LaRhSe3 in No. 62, temperature: 600, bands: hse06, doping: 19 by Boltzmann transport in two models of scattering (r2SCAN's bands fitted to HSE06's, with spin-orbit coupling) => two-signed S(600 K) 0.0 μV K⁻¹
tetradymite (Bi2Te2S) in R-3m, temperature: 600, bands: hse06, doping: 20 by Boltzmann transport in two models of scattering (r2SCAN's bands fitted to HSE06's, with spin-orbit coupling) => two-signed S(600 K) 0.0 μV K⁻¹
Hg2CdTe3 in No. 9, temperature: 600, bands: hse06, doping: 19 by Boltzmann transport in two models of scattering (r2SCAN's bands fitted to HSE06's, with spin-orbit coupling) => two-signed S(600 K) -106 μV K⁻¹